According to WC, ZnHgCd$_2$S$_4$ [Cm] has a mean electron mass of 0.10 electron masses. According to DFT-r2SCAN, ThNa$_2$Sb$_2$ [P-3m1] has a calculated smallest direct gap of 1.471 eV. According to DFT-HSE06, AgSeF6 [Fm-3m] has a calculated band gap of 0.00 eV. At the r2SCAN+rVV10 level, SiSH$_2$ [Cm] shows a calculated band gap of 2.30 eV. At the DFT-r2SCAN level, VNa$_3$H$_6$ [R-3] shows a net moment of 0.20 μB per atom. According to DFT-PBEsol, ordered In$_{0.25}$Ga$_{0.75}$As [I-42m] has a volume of 23.9 Å³ per atom. At the r2SCAN+D4 level, RbLi2PSe4 [No. 121] shows an energy of formation of -0.95 eV per atom. At the DFT-r2SCAN level, GaLiSbH [P3m1] shows a mean electron mass of 0.27 electron masses. According to GFN1-xTB (tight binding), Al5P4As [Imm2] has a shear modulus (Hill average) of 36.37 GPa, a Young's modulus (Hill average) of 92.89 GPa, a Poisson's ratio (Hill average) of 0.277, a Vickers hardness (empirical estimate) of 5.492 GPa, a longitudinal speed of sound in a polycrystal of 6.757 km/s and a transverse speed of sound in a polycrystal of 3.752 km/s. According to PET-OMAD-S (machine-learned potential), In3AlAs4 [P3m1] has a lowest optical phonon at the zone centre (negative if imaginary) of 34.75 cm⁻¹. According to DFT-r2SCAN, Co$_2$WTa$_3$ [Fmm2] (+1.5% biaxial strain parallel to (001)) has a volume of 15.2 Å³ per atom. At the DFT-r2SCAN level, GaNiPt$_2$ [P4/mmm] (sheared by +2.25% between the [001] and [100] axes) shows a density of states within about 0.2 eV of the Fermi level of 0.454 states/eV per atom, a mean Fermi velocity of 3.735 10⁵ m/s, a spin polarisation near the Fermi level of -51.84 %, a largest spin moment on one atom of 0.708 μB, an energy relative to the unstrained cell of 2.191 meV/atom and a shear stress of 2.257 GPa. According to vdW-DF3-opt2, MgCaBaTe$_3$ [Cmcm] (+1.5% biaxial strain parallel to (100)) has a volume of 34.4 Å³ per atom. At the PET-OMAD-S (machine-learned potential) level, PdGa7 [Fm-3m] shows a lowest optical phonon at the zone centre (negative if imaginary) of -42.37 cm⁻¹. According to DFT-r2SCAN, chalcopyrite ZnGeSb$_2$ (-3% biaxial strain parallel to (001)) has a lowest optical phonon at the zone centre (negative if imaginary) of 51.84 cm⁻¹. At the DFT-PBEsol level, ordered Cd$_{0.5}$Zn$_{0.5}$Au [P4/mmm] shows a density of states within about 0.2 eV of the Fermi level of 0.238 states/eV per atom, a mean Fermi velocity of 13.45 10⁵ m/s, a Drude plasma energy (mean over directions) of 8.933 eV, a Drude plasma energy (in the basal plane) of 8.924 eV, a Drude plasma energy (along c) of 8.951 eV and a resistivity times mean free path, ρλ (mean over directions) of 8.842 10⁻¹⁶ Ω m².